First-principles data

Task: estimate the r2SCAN result for La$_{4}$B$_{2}$CI$_{5}$ (C2/m) (relaxed using the r2SCAN functional, b the shortest axis and a the longest) (remark: without dispersion, so weakly bound layers or chains may lie too far apart).
Answer: constant-mean-free-path ρλ (harmonic mean over the three principal axes) 119 ×10⁻¹⁶ Ω m²

Q: What does scalar-relativistic LDA give for the isolated neutral B–Lu diatomic system (lowest-energy state found, classical scattering from the repulsive branch, as a function of c.m. collision energy) (remark: not checked against measurements)?
A: The MTCS at 100 eV is 2.43 Å², the MTCS at 300 eV is 1.43 Å², the MTCS at 1000 eV is 0.689 Å² and the MTCS at 3000 eV is 0.315 Å².

Task: estimate the r2SCAN result for an O atom (bonded to 3 In; 1.84 Å from the defect) at interstitial H (charge +1; as a hydroxyl; nearest metals In at 2.7 Å, In at 2.7 Å, In at 2.8 Å, In at 3.1 Å and In at 3.3 Å) in amorphous In$_{2}$O$_{3}$ (remark: such values missed their lab check; a learned potential made the glass; includes a lasting rearrangement of the glass).
Answer: ¹⁷O quadrupole coupling constant (C_Q) -4.05 MHz and EFG asymmetry parameter η 0.67

Task: estimate the LAK on r2SCAN geometries result for a Ga atom (bonded to 5 O; 3.87 Å from the defect) at interstitial H (charge -1; as H on metal; nearest metals Zn at 1.5 Å, Ga at 2.1 Å, In at 3.3 Å, Zn at 3.4 Å and Ga at 3.5 Å) in amorphous 1:2:1 indium-gallium-zinc oxide (remark: such values missed their lab check; a learned potential made the glass; usually not the lowest form at this charge; includes a lasting rearrangement of the glass; the sign means little, as η is near 1).
Answer: gallium-71 quadrupolar coupling C_Q 10.7 MHz